Calculated properties

At the optB88-vdW//rev-vdW-DF2 level, the reaction TiI4* + Si* → TiI3* + SiI* on Si-terminated C54-TiSi2(111) (remark: the same calculation in rev-vdW-DF2 missed its lab check; the surface itself rearranges) shows an activation barrier from the separately adsorbed reactants of 0.24 eV.

At the r2SCAN+rVV10//rev-vdW-DF2 level, CCHCHCHCCHC* + O* → CCHCCHCHCC* + OH* on Ru(10-11) (remark: the same calculation in rev-vdW-DF2 missed its lab check) shows an activation barrier from the separately adsorbed reactants of 1.84 eV.

According to optB88-vdW//rev-vdW-DF2, CHCHCHCHCH* + O* → CHCHCHCHC* + OH* on W(110) (remark: the same calculation in rev-vdW-DF2 missed its lab check) has an activation barrier from the separately adsorbed reactants of 1.24 eV.

At the rev-vdW-DF2 level, CH3NCH* + O* → CH3NC* + OH* on Mo(321) (remark: this method missed its lab check) shows an activation barrier from the separately adsorbed reactants of 1.35 eV.

At the optB88-vdW//rev-vdW-DF2 level, C2H5* + O* → C2H4* + OH* on Ir(211) (remark: the same calculation in rev-vdW-DF2 missed its lab check) shows an activation barrier from the separately adsorbed reactants of 1.51 eV.

At the RPBE//rev-vdW-DF2 level, the reaction cod* + O* → cyclo[CCH2CH2CHCHCH2CH2CH]* + OH* on Rh(211) (cod: 1,5-cyclooctadiene) shows an activation barrier from the separately adsorbed reactants of 1.48 eV.

At the r2SCAN+rVV10//rev-vdW-DF2 level, the reaction CH3CH(CH3)NCHCNC(CH2)CH2* + O* → CH3CH(CH2)NCHCNC(CH2)CH2* + OH* on Ni(111) (remark: the same calculation in rev-vdW-DF2 missed its lab check; its magnetic state may differ from rev-vdW-DF2's) shows an activation barrier from the separately adsorbed reactants of 1.27 eV.

At the RPBE//rev-vdW-DF2 level, the conversion of adsorbed H2O and adsorbed chlorine into adsorbed HCl and adsorbed OH on Ni/Si-terminated NiSi(111) shows an activation barrier from the separately adsorbed reactants of 0.48 eV.

According to rev-vdW-DF2, the reaction SiN(CH3)2* + H* → HN(CH3)2* + Si* on Mo/Si-terminated tetragonal MoSi2(110) (remark: this method missed its lab check) has an activation barrier from the separately adsorbed reactants of 1.35 eV.

According to rev-vdW-DF2, the surface reaction CH(ads) + O(ads) → OH(ads) + C(ads) on Cu(111) (remark: this method missed its lab check) has an activation barrier from the separately adsorbed reactants of 1.70 eV.

According to r2SCAN+rVV10//rev-vdW-DF2, the conversion of adsorbed N2H4 and adsorbed bromine into adsorbed NH2NH and adsorbed HBr on N/Ti-terminated TiN(100) (remark: the same calculation in rev-vdW-DF2 missed its lab check; freeing the products takes more than this barrier; a lower minimum lies just before the saddle; only an estimate, as no saddle converged; a reactant or product has no intact minimum) has an activation barrier from the separately adsorbed reactants of 1.64 eV.

According to RPBE//rev-vdW-DF2, the reaction Sc(acac)3* + H* → Sc(acac)2* + Hacac* on Al/Sc-terminated Al3Sc(111) (Hacac: acetylacetone (enol), acac: acetylacetonate) (remark: DFT didn't follow the whole path) has an activation barrier from the separately adsorbed reactants of 1.81 eV.

At the r2SCAN+rVV10//rev-vdW-DF2 level, Al(CH3CH(CH2)CH3)2(ad) + TiCl4(ad) → Al(CH3CH(CH2)CH3)2Cl(ad) + TiCl3(ad) on γ-TiAl(110) (Al-terminated) (remark: the same calculation in rev-vdW-DF2 missed its lab check; the energy of spin polarization is rev-vdW-DF2's; the program warned about an electronic state; a lower minimum lies just before the saddle; the slab's lower magnetic state isn't used) shows an activation barrier from the separately adsorbed reactants of 0.52 eV.

According to r2SCAN+rVV10//rev-vdW-DF2, TiF* + H* → Ti* + HF* on the aluminum-terminated (110) surface of Al3Ti (remark: the same calculation in rev-vdW-DF2 missed its lab check; a lower minimum lies just before the saddle) has an activation barrier from the separately adsorbed reactants of 2.47 eV.

According to optB88-vdW//rev-vdW-DF2, the reaction TaNF4* + H* → TaNF3* + HF* on N-terminated ε-TaN(10-11) (remark: the same calculation in rev-vdW-DF2 missed its lab check; a lower path, on which other bonds change too, may exist; a much lower path may exist; a reactant or product has no intact minimum) has an activation barrier from the separately adsorbed reactants of 2.55 eV.

According to r2SCAN+rVV10//rev-vdW-DF2, the reaction CuCl* + Al* → AlCl* + Cu* on Al-terminated θ-CuAl2(001) precovered with 15.7 Al per nm² (in-plane cell area 1.46 nm²) (remark: the same calculation in rev-vdW-DF2 missed its lab check on clean surfaces' barriers; the surface itself rearranges; an adsorbed state may be short-lived; it may split as it lands; the barrier may be too low, as DFT didn't follow the whole path; only an estimate, as no saddle converged) has an activation barrier from the separately adsorbed reactants of 0.33 eV.